monoclinic HfO2, copper at the hafnium position, in the growth that favours it most, with chemical potentials relative to the elements of -0.47 eV for Cu and -9.21 eV for Hf | r²SCAN with HSE06 band edges (remark: not checked against measurements) | energy of formation for net charge -3 with the electron chemical potential at the VBM: 10.50 eV | ΔHf (EF = E_VBM + Eg/2): 0.75 eV
a-In–Ga–Zn–O with cation ratio In:Ga:Zn = 4:1:1, In atom (bonded to 6 O; to 5 O without the defect; 3.32 Å from the defect) at an O vacancy (charge +2; the missing O was bonded to 3 In and 1 Zn; nearest metals In at 2.4 Å, In at 2.6 Å, Zn at 2.6 Å, In at 2.7 Å and In at 3.3 Å) | r²SCAN (remark: not checked against measurements; a learned potential made the glass; without the cell's charged background, about 0.2 eV higher per unit of positive charge; with the core hole its sign may differ) | initial-state indium 1s core-electron binding energy minus its mean value in the film without defects: 0.12 eV | defect-induced initial-state shift in the In 1s binding energy of the same atom: -0.09 eV
5-layer stack of WS2 in AbA BcB CaC BcB CaC stacking, sites lettered from the bottom, anions in capitals | optB86b-vdW (remark: not checked against measurements) | vacuum-aligned VBM (upper-side vacuum): -5.358 eV | CBM energy referenced to the top-surface vacuum level: -4.250 eV
reaction SiH3SiH* → SiH3* + SiH* on Si/Ti-terminated C54-TiSi2(131) (axes a < b < c) | rev-vdW-DF2 | Si–Si distance at the transition state (breaking bond): 3.07 Å | imaginary frequency of the transition state (magnitude, rigid slab): 118 cm-1 | q_ads(TS), net Bader charge: -0.81 e | ZPVE correction to the forward barrier height: -0.01 eV
an isolated pair of neutral Se and Cs atoms, lowest electronic state found, relative to the separate atoms | scalar-relativistic MP2 (remark: not checked against measurements) | two-body interaction energy at 0.7 Å separation: 921.2 eV | two-body interaction energy at 0.8 Å separation: 560.0 eV | two-body interaction energy at 0.9 Å separation: 352.0 eV | two-body interaction energy at 1 Å separation: 230.9 eV | two-body interaction energy at 1.1 Å separation: 156.3 eV | two-body interaction energy at 1.2 Å separation: 107.2 eV
the gas-phase reaction MoF6 + Si(OH)(NH2)3 → Mo(OSi(NH2)3)F5 + HF, second reactant: a molecular model of a silanol on nitride; surface modeled: silicon nitride | ωB97M-V//ωB97X-D3(BJ) | ratio of the Eckart tunneling-corrected to the uncorrected rate constant for the highest TS at 100 °C: 1.2 | ratio of the Eckart tunneling-corrected to the uncorrected rate constant for the highest TS at 200 °C: 1.1 | ratio of the Eckart tunneling-corrected to the uncorrected rate constant for the highest TS at 300 °C: 1.1 | ratio of the Eckart tunneling-corrected to the uncorrected rate constant for the highest TS at 400 °C: 1.1
otherwise H-covered Si(110), band of the bend of SiH bonded to three Si (mixed with the rock of BH2 bonded to Si; 7 modes per cell) at the reacting site after the step BH3(g) → BH2* + H* (at two bonded surface atoms (bare Si and bare Si)), 1.3 nm² cell | r²SCAN+rVV10 (remark: the product may have lower forms) | harmonic wavenumber of the lowest mode in the band: 605 cm-1 | harmonic wavenumber of the highest mode in the band: 648 cm-1
Si2N2O [Cmc21], vacancy of N next to interstitial H, charge +1, spin 1/2, about C1 symmetry, nucleus: Si with 1 H at 1.55 Å, 1 O at 1.59 Å and 2 N at 1.69 to 1.71 Å, 3.52 Å from the atom with the most spin, mean of 2 alike | HSE06 (remark: this charge is never the stable one; the isotropic part lacks core polarization) | isotropic hyperfine constant a(²⁹Si): -191 MHz | silicon-29 dipolar hyperfine coupling constant (A∥ − A_iso)/2: -18.4 MHz
lone copper adatom on a pseudomorphic Au monolayer film on W(110) | transition-state theory on RPBE with r²SCAN+rVV10's prefactor (remark: not checked against measurements; the added element's arrangement is assumed) | hopping rate per path in the easiest direction at 25 °C: 7.7e+07 s⁻¹ | hopping rate per path in the easiest direction at 100 °C: 6e+08 s⁻¹ | hopping rate per path in the easiest direction at 250 °C: 6.2e+09 s⁻¹ | hopping rate per path in the easiest direction at 400 °C: 2.3e+10 s⁻¹
SiFBrI → SiBrI + F (gas phase) | CCSD(T)//ωB97X-D3(BJ) (remark: not checked against measurements) | bond dissociation energy at 0 K: 4.66 eV
bare Si-Co-Si-terminated CoSi2(111) surface, reaction BuSH → SBu* + H* (by S-H scission; BuSH = butanethiol), 1.10 nm² cell | RPBE//r²SCAN+rVV10 (remark: r2SCAN+rVV10 missed its lab check on barriers) | surface reaction barrier starting from the adsorbed state: 0.50 eV | ETS − E(separated reactants): 0.35 eV
Sc-doped polar orthorhombic Hf0.5Zr0.5O2 (Pca2₁) with Sc on 6.25% of cation sites and charge-compensating vacancies on 1.56% of O sites, stress-free, one quasi-random Hf15Zr15Sc2O63 cell, uniform polarization reversal with oxygen crossing the cation planes, through Pbcm | PBEsol (remark: the same calculation in r2SCAN+rVV10 missed its lab check; real films switch at far lower fields) | intrinsic coercive field from the maximum slope of the switching path, forward: 17.2 MV/cm | ideal coercive field from the steepest point of the switching energy profile, backward: 16.7 MV/cm
(0001)-oriented wurtzite-phase ZnO, surface-hydroxylated to 5.6 bridging OH groups/nm², surface Zn atom (bonded to 3 O, and to O of the adsorbate; 1.4 Å below the adsorbate-free surface's top heavy atom; one of 3 alike) beside the adsorbed product of the step OH* + MeSO3H → O3SMe* + H2O, coverage 0.92 per nm² | HSE06 ΔSCF on r²SCAN+rVV10 geometries (remark: its lab check passed, but had no case like this; the slab has an unscreened polarization field; the slab's own field lowers the top's lines by roughly 0.2 eV against the substrate's; its calibration, in a metal, may not carry over; the product may have lower forms) | Zn 2p3/2 binding energy (referenced to the vacuum level of the adsorbate-free surface, calibrated to one measured line): 1024.80 eV
single gas-phase pair of neutral Cl and Ar atoms, lowest electronic state found, relative to the separate atoms | scalar-relativistic r²SCAN (remark: not checked against measurements) | two-body interaction energy at 1.6 Å separation: 9.066 eV | two-body interaction energy at 1.8 Å separation: 4.442 eV | two-body interaction energy at 2 Å separation: 2.055 eV | two-body interaction energy at 2.2 Å separation: 0.879 eV | two-body interaction energy at 2.4 Å separation: 0.332 eV | two-body interaction energy at 2.6 Å separation: 0.094 eV
low quartz (SiO2), complex formed by germanium at the silicon position and a native oxygen interstitial, charge +1, spin 1/2, about C1 symmetry, nucleus: Ge with 4 O at 1.69 to 1.93 Å, part of the defect, 1.93 Å from the atom with the most spin | DD-PBE0 on HSE06 geometries (remark: the isotropic part lacks core polarization) | a_iso(⁷³Ge): 3.16 MHz | ⁷³Ge axial hyperfine parameter b (defined by A∥ = a + 2b): -0.10 MHz
hexafluoroacetylacetone (enol) adsorbed on bare anatase TiO2(101), coverage 0.86 per nm², intact | r²SCAN+rVV10 (remark: not checked against measurements; at best metastable, as a reacted form is lower in r2SCAN+rVV10) | adsorption energy, negative when adsorption is favourable: -1.21 eV
amorphous In-Ga-Zn oxide (In:Ga:Zn = 1:1:4), Zn atom (bonded to 4 O; 3.93 Å from the defect) at an O vacancy (charge 0; the missing O was bonded to 1 In, 1 Ga and 1 Zn; nearest metals Ga at 1.4 Å, Zn at 1.5 Å, In at 2.8 Å, Ga at 3.3 Å and Zn at 3.5 Å) | r²SCAN (remark: not checked against measurements; a learned potential made the glass; with the core hole its sign may differ) | initial-state zinc 1s core-electron binding energy minus its mean value in the film without defects: 0.29 eV | defect-induced initial-state shift in the Zn 1s binding energy of the same atom: 0.07 eV
the reaction Ti(CH3NCH2)(N(CH3)2)* → Ti(N(CH3)2)* + CH3NCH2* on Si-terminated TiSi(210) (axes b < c < a) | optB88-vdW//rev-vdW-DF2 (remark: this method puts whole depositions too far uphill) | ΔEr (each adsorbed species calculated separately): 1.09 eV
perovskite SrTiO3, (111) film clamped to the lattice of CaRuO3, space group P-1 | PBEsol (remark: not checked against measurements) | elastic strain energy relative to the stress-free state: 57.8 meV per formula unit | avg. in-plane stress (tensile +, compressive −): -7.8 GPa | biaxial strain (positive = tensile): -2.17 %
NaBa2O [No. 67], r2SCAN structure, axes a < c < b | LAK (remark: without dispersion, so weakly bound layers or chains may lie too far apart) | resistivity–mean free path product for transport along a, constant-λ approximation: 39.6 ×10⁻¹⁶ Ω m² | product of bulk resistivity and electron mean free path for current along b, with constant mean free path: 33.2 ×10⁻¹⁶ Ω m² | ρ₀λ product along c (constant mean free path approximation): 48.2 ×10⁻¹⁶ Ω m² | ρλ product (constant mean free path, from the direction-averaged conductivity): 39.4 ×10⁻¹⁶ Ω m²
clean Si(001)-(2×1) under +1.5% biaxial strain, neutral Sn atom on Si's site, 2.44 nm² cell | r²SCAN+rVV10 | ⟨d(Sn–host)⟩ for the bonds of Sn in the top atomic layer: 2.69 Å | d_mean of the Sn–host bonds, Sn in the 2nd atomic layer: 2.60 Å | mean length of the Sn atom's bonds to the host (in the third atomic layer (between the dimer rows)): 2.58 Å | mean length of the Sn atom's bonds to the host (in the fourth atomic layer (between the dimer rows)): 2.58 Å | mean length of the Sn atom's bonds to the host (in the fourth atomic layer (under a dimer row)): 2.54 Å | average bond length between a Sn atom in the sixth atomic layer and its host neighbors: 2.54 Å
Pt in place of one Ir atom in the top plane of the Ir(100) surface | rev-vdW-DF2 (remark: this method missed its lab check on pure metals; the real surface reconstructs, unlike this one) | substitution energy of Pt for Ir relative to bulk Pt and bulk Ir: -0.48 eV | segregation energy E_seg with respect to the same type of site at a depth of 3.8 Å (negative if this site is favoured): -0.65 eV
Ge in place of one Ti atom 4.0 Å below the Al-terminated Al3Ti(110) surface, Ge relaxes off the site | rev-vdW-DF2 | z(Ge) − z(top atoms of clean surface): -2.63 Å | off-center displacement of Ge: 1.40 Å | d_min(Ge–Al): 2.58 Å | d_min(Ge–Ti): 2.99 Å | net Bader charge of Ge: -1.38 e | max. host atom displacement: 1.06 Å
a-InGaZnO4 obtained at a quenching rate of 270 K ps⁻¹, O atom (bonded to 1 In, 1 Ga and 2 Zn; 3.14 Å from the defect) at an O vacancy holding two H (charge +2; as one H on metal and a hydroxyl; the missing O was bonded to 1 In, 1 Ga and 2 Zn; nearest metals Ga at 1.8 Å, Zn at 2.1 Å, In at 2.3 Å, Zn at 2.5 Å and Zn at 3.3 Å) | r²SCAN (remark: such values missed their lab check; a learned potential made the glass) | C_Q (e²qQ/h) of ¹⁷O: 2.05 MHz | electric field gradient asymmetry parameter: 0.89